When Al$_5$Co$_4$Si in C2/m is calculated with DFT-r2SCAN, the cobalt 3d occupation number per atom is 8.1, the normalized first moment of the occupied Co 3d projected density of states about E$_F$ is -1.77 eV, the aluminum 3p occupation number per atom is 2.2, the normalized first moment of the occupied Al 3p projected density of states about E$_F$ is -3.81 eV, the silicon 3p occupation number per atom is 2.8 and the normalized first moment of the occupied Si 3p projected density of states about E$_F$ is -4.48 eV.
When LiVO$_5$Te in P2$_1$2$_1$2$_1$ is calculated with DFT-r2SCAN, the vanadium 3d occupation number per atom is 2.9, the occupied V 3d band center relative to the valence band maximum is -3.29 eV, the tellurium 5s occupation number per atom is 1.4, the occupied Te 5s band center relative to the valence band maximum is -7.76 eV, the tellurium 5p occupation number per atom is 1.8 and the occupied Te 5p band center relative to the valence band maximum is -4.12 eV.
We ran r2SCAN+rVV10 on C$_{13}$H$_{17}$NO$_4$ in P-1 and found that its carbon 2p occupation number per atom is 2.7, its occupied C 2p band center relative to the valence band maximum is -4.56 eV, its hydrogen 1s occupation number per atom is 0.7, its occupied H 1s band center relative to the valence band maximum is -5.06 eV, its oxygen 2p occupation number per atom is 4.4 and its occupied O 2p band center relative to the valence band maximum is -3.66 eV.
We ran r2SCAN+rVV10 on Y$_4$Sr$_3$Te$_8$ in C2/m and found that its yttrium 4d occupation number per atom is 2.0, its tellurium 5s occupation number per atom is 1.7, its normalized first moment of the occupied Te 5s projected density of states about E$_F$ is -12.08 eV, its tellurium 5p occupation number per atom is 4.9 and its normalized first moment of the occupied Te 5p projected density of states about E$_F$ is -3.69 eV.
We ran DFT-r2SCAN on Sr2RuCu3Ge4 in P-4m2 and found that its ruthenium 4d occupation number per atom is 7.6, its normalized first moment of the occupied Ru 4d projected density of states about E$_F$ is -2.31 eV, its copper 3d occupation number per atom is 9.7, its normalized first moment of the occupied Cu 3d projected density of states about E$_F$ is -3.48 eV, its germanium 4s occupation number per atom is 1.6 and its normalized first moment of the occupied Ge 4s projected density of states about E$_F$ is -8.71 eV.
We ran r2SCAN+rVV10 on Cs$_3$As$_2$Br$_9$ in P-3m1 and found that its cesium 5p occupation number per atom is 6.0, its occupied Cs 5p band center relative to the valence band maximum is -7.06 eV, its arsenic 4s occupation number per atom is 1.9, its occupied As 4s band center relative to the valence band maximum is -9.74 eV, its arsenic 4p occupation number per atom is 2.4 and its bromine 4p occupation number per atom is 5.4.
We ran r2SCAN+rVV10 on Ag$_3$YCl$_6$ in R-3 and found that its silver 4d occupation number per atom is 9.9, its occupied Ag 4d band center relative to the valence band maximum is -1.57 eV, its yttrium 4d occupation number per atom is 1.6, its chlorine 3p occupation number per atom is 5.5 and its occupied Cl 3p band center relative to the valence band maximum is -2.72 eV.
We ran DFT-r2SCAN on ZnPd$_9$Mn$_2$ in P4/mmm and found that its manganese 3d occupation number per atom is 5.4, its normalized first moment of the occupied Mn 3d projected density of states about E$_F$ is -2.91 eV, its palladium 4d occupation number per atom is 9.4, its normalized first moment of the occupied Pd 4d projected density of states about E$_F$ is -2.67 eV, its zinc 3d occupation number per atom is 10 and its normalized first moment of the occupied Zn 3d projected density of states about E$_F$ is -6.98 eV.
We ran DFT-r2SCAN on Pd$_2$Ni in Immm and found that its nickel 3d occupation number per atom is 8.7, its normalized first moment of the occupied Ni 3d projected density of states about E$_F$ is -2.02 eV, its palladium 4d occupation number per atom is 9.3 and its normalized first moment of the occupied Pd 4d projected density of states about E$_F$ is -2.95 eV.
We ran DFT-r2SCAN on InAg$_5$Ca in I-4m2 and found that its silver 4d occupation number per atom is 9.9, its normalized first moment of the occupied Ag 4d projected density of states about E$_F$ is -5.04 eV, its indium 5s occupation number per atom is 1.4, its normalized first moment of the occupied In 5s projected density of states about E$_F$ is -6.13 eV, its indium 5p occupation number per atom is 2.9 and its normalized first moment of the occupied In 5p projected density of states about E$_F$ is -3.06 eV.
When PbFCl-type CaBrF in P4/nmm is calculated with r2SCAN+rVV10, the bromine 4p occupation number per atom is 5.7, the occupied Br 4p band center relative to the valence band maximum is -0.97 eV, the fluorine 2p occupation number per atom is 5.8 and the occupied F 2p band center relative to the valence band maximum is -3.89 eV.
We ran DFT-r2SCAN on CuPtSc in Cmcm and found that its scandium 3d occupation number per atom is 1.9, its normalized first moment of the occupied Sc 3d projected density of states about E$_F$ is -2.95 eV, its platinum 5d occupation number per atom is 9.0, its normalized first moment of the occupied Pt 5d projected density of states about E$_F$ is -3.77 eV, its copper 3d occupation number per atom is 9.7 and its normalized first moment of the occupied Cu 3d projected density of states about E$_F$ is -3.05 eV.